When a free-standing (101) film of 6 cation layers cut from rutile (P42/mnm) TiO2 (2×1 cell, with 1 × (O replaced by 2 Cl) on each face per 50 Å² cell) is calculated with r2SCAN on r2SCAN+rVV10 geometries (remark: not checked against measurements; these methods wrongly put other TiO2 phases below rutile), the energy of formation from bulk rutile (P42/mnm), free HCl and free H2O at 0 K is 202.0 meV per cation.